First-principles data

PET-OMat-S (machine-learned potential) predicts that Zr3Mg (P-6m2, No. 187) (remark: without LO-TO splitting) has a highest phonon wavenumber at q = 0 (without LO–TO splitting) of 232 cm^-1.